DFT results

Calculations on Mg$_{3}$Cd$_{3}$Se$_{2}$Te$_{4}$ (space group Cm, no. 8) with PBEsol yield an effective mass of electrons of 0.11 m₀.
Calculations on ZnCdC2N4 (space group R-3m) (1 + 1 superlattice) with r2SCAN+D3(BJ) yield an effective mass of electrons of 0.69 m₀.
With GLLB-SC, we obtain for trigonal ordered GaTe0.25Se0.25S0.5 (space group P3m1, trigonal) ((2,2) superlattice) an effective mass of electrons of 0.21 m₀.
Calculations on AgCuAlGaSe$_{2}$Te$_{2}$ (space group C2, no. 5) (1 + 1 superlattice) with mBJ yield an effective mass of electrons of 0.18 m₀.
Calculations on Fe$_{4}$Ti$_{2}$SiGe (space group P4/nmm, no. 129) (2 + 2 superlattice) with SCAN+rVV10 (remark: doubtful) yield an effective mass of electrons of 1.71 m₀.
Calculations on Li$_{2}$GeSe$_{3}$ (space group Cc, no. 9) with LDA yield an effective mass of electrons of 0.32 m₀.
Calculations on MgAl2Se2S2 (space group C2) (1 + 1 superlattice) with r2SCAN yield an effective mass of electrons of 0.44 m₀.
Calculations on CaLaCuSe$_{3}$ (space group P2$_{1}$/m, no. 11) with SG4 yield an effective mass of electrons of 0.54 m₀.
With r2SCAN, we obtain for CsRbAgCuTe$_{2}$ (space group P$\bar{6}$m2, no. 187) (2 + 2 superlattice) an effective mass of electrons of 0.12 m₀.
With TASK, we obtain for CdHgMg4S2Te3Se (space group Cm) (2 + 2 superlattice) an effective mass of electrons of 0.24 m₀.
With PBEsol, we obtain for BaSr$_{2}$TeSe$_{2}$ (space group Cc, no. 9) (remark: doubtful) an effective mass of electrons of 0.37 m₀.
With r2SCAN, we obtain for NaLiPbGeBr6 (space group R3) (remark: doubtful) an effective mass of electrons of 0.80 m₀.
Calculations on Sr$_{2}$MgZnP$_{2}$F$_{2}$ (space group P$\bar{4}$m2, no. 115) (1 + 1 superlattice) with PBEsol yield an effective mass of electrons of 0.37 m₀.
With vdW-DF-cx, we obtain for wurtzite AlN (space group P63mc) an effective mass of electrons of 0.36 m₀.
Calculations on RbHTe (space group P21/m) with HSE06 yield an effective mass of electrons of 0.35 m₀.
Calculations on RbLaS2 (space group R-3m) with PBEsol+SOC yield an effective mass of electrons of 0.64 m₀.